| Compound | Symmetry | Functional | Shear modulus [GPa] | Young's modulus [GPa] |
|---|---|---|---|---|
| Fe2V2O7 | C2/c | r2SCAN+U | 29 | 75 |
| Cs4Na2Cu4CoAlF24 | No. 1 | r2SCAN+U | 25 | 64 |